| Compound | Theory | Remark | Result |
|---|---|---|---|
| Ni(001) on LaInO3(010) (orthorhombic perovskite structure) | r2SCAN+rVV10 with HSE06 band edges | - | electron Schottky barrier 2.11 eV |
| CdZnTe2(001) contacted by chromium | r2SCAN with HSE06 band edges | this method failed a lab check: a barrier's change between two contacts on one III–V crystal; this method failed a lab check: a barrier's change between two nitrides or other such compounds on Si or Ge | electron Schottky barrier 0.62 eV; hole Schottky barrier 0.85 eV |
| monolayer PbI2 on TaSe2 | r2SCAN+rVV10 with HSE06 band edges | this method failed a lab check: a barrier's change between two contacts, against spectra | electron Schottky barrier 1.195 eV |
| amorphous YN0.39O0.91 gate dielectric on 4H-SiC | r2SCAN with hybrid band edges | a learned potential made the glass; this method failed a lab check: barrier for electrons | conduction-band offset ΔEc (barrier for electrons) -0.393 eV |
| trigonal IrGe4(0001)/yellow thallium iodide (010) interface | r2SCAN+rVV10 with HSE06 band edges | this method failed a lab check: a barrier's change between two metals on one substrate | electron Schottky barrier 0.83 eV |
| P63/mmc AuSn(10-11) on P41212 SiO2(001) | r2SCAN+rVV10 with HSE06 band edges | this method failed a lab check: a barrier's change between two metals on one substrate | electron Schottky barrier 2.23 eV; hole Schottky barrier 5.32 eV |
| InGaP2(001) contacted by yttrium dodecaboride | r2SCAN with HSE06 band edges | this method failed its lab check | electron Schottky barrier 0.62 eV; hole Schottky barrier 1.12 eV |
| tetragonal VNi3(101)/monoclinic bismuth disulfide (10-1) interface | r2SCAN+rVV10 with HSE06 band edges | this method failed a lab check: a barrier's change between two metals on one substrate | electron Schottky barrier 0.68 eV |
| amorphous Ti0.7La0.3O1.59N0.18 on Si | r2SCAN with hybrid band edges | a learned potential made the glass; this method failed its lab check | conduction-band offset ΔEc (barrier for electrons) 0.686 eV |
| thallium(0001)/1L-Bi2Te3 junction | r2SCAN+rVV10 with HSE06 band edges | this method failed a lab check: a barrier's change between two contacts, against spectra | electron Schottky barrier -1.001 eV; hole Schottky barrier 1.439 eV |
| nickel monoaluminide (110) on a γ-LiAlO2-structured lithium aluminate (100) substrate | r2SCAN+rVV10 with HSE06 band edges | - | electron Schottky barrier 2.90 eV |
| cubic iridium(111)/rhombohedral GST124(0001) interface | r2SCAN+rVV10 with HSE06 band edges | this method failed a lab check: a barrier's change between two metals on one substrate | electron Schottky barrier 0.01 eV; hole Schottky barrier 0.11 eV |